Computed values

Compound & Space group & Case & expt. & Theory & Remark & Result \\
\hline
Cd$_{3}$STe$_{2}$ & Cm & - & - & DFT-r2SCAN & - & formation enthalpy -0.61 eV per atom \\
ScGe$_{2}$SbTe$_{5}$ & P3m1 & Al substituting for Ge (site 1 of 2), sublattice concentration 1/8 & - & DFT (LDA) & doubtful: it includes the strain energy of another functional's geometry & ΔE$_{sub}$ -0.25 eV \\
SnGeSi$_{4}$O$_{12}$ & C2 & - & - & DFT-PBE & - & formation enthalpy -2.33 eV per atom \\
Ni2GaAl & Fm-3m & (110) surface, 6.1 Å film & - & WC & - & work function φ 4.68 eV \\
Bi2Pd & I4/mmm & (100) surface, 8.4 Å film & - & DFT-r2SCAN & - & electronic density of states near the Fermi level (within about 0.2 eV) 0.487 states/eV per atom \\
ordered Mg$_{0.25}$Cd$_{0.75}$O & Amm2 & (010) facet, 13.0 Å thick film & - & DFT-PBEsol & - & calculated energy gap 0.54 eV \\
ordered Ge$_{2.5}$Si$_{0.5}$N$_{4}$ & I$\bar{4}$ & neutral missing Ge atom (site 1 of 2), relative to the pure elements, supercell of 28 atoms & - & DFT-r2SCAN & - & ΔE$_{f}$ 8.03 eV \\
ordered Hf$_{0.5}$Ti$_{0.5}$O$_{2}$ & P2$_{1}$2$_{1}$2 & (010) facet, 5.1 Å thick film & - & rev-vdW-DF2 & - & valence band maximum below the vacuum level 6.98 eV \\
ordered MoS$_{0.5}$Te$_{1.5}$ & Pmc2$_{1}$ & isolated sheet, 1 ML & - & rev-vdW-DF2 & - & calculated energy gap 1.10 eV \\
GeAsSe & Pnna & sheet, 2 layers & - & DFT-HSE06 & - & calculated energy gap 2.44 eV \\
fcc Co & - & (001) facet, 12.1 Å thick film & - & revPBE & - & electronic density of states near the Fermi level (within about 0.2 eV) 1.091 states/eV per atom; spin polarization around the Fermi energy -74.38 %; max. atomic spin moment m$_{s}$ 1.842 μ_B \\
ordered Zr$_{0.5}$Ti$_{0.5}$N & R$\bar{3}$m & (11$\bar{2}$0) facet, 9.3 Å thick film & - & DFT-r2SCAN & - & surface energy 2.71 J/m^2 \\
IrNiCuAl$_{3}$ & P4mm & (110) facet, 6.3 Å thick film & - & BLYP & doubtful: it includes the strain energy of another functional's geometry & surface energy 1.00 J/m^2 \\
GeSi5 & Imm2 & (100) surface, 7.7 Å film, hydrogen-capped & - & DFT-PBE & - & valence band maximum below the vacuum level 4.72 eV \\
berndtite (SnS$_{2}$) & P$\bar{3}$m1 & isolated sheet, 3-layer stack & SnS2 (P-3m1): band gap = 2.27 eV (monolayer) & DFT-HSE06 & - & calculated energy gap 2.30 eV \\
AlBN2 & - & O substituting for N (next to 2 B) in a sheet, 1 in 16 & - & DFT-PBE & - & a-axis length 2.784 Å; unit cell dimension b 4.999 Å; distance between the outermost atomic planes 0.000 Å; average of the 2 shortest interatomic distances from the doping site 1.703 Å; relative variation of the area per atom 0.419 % \\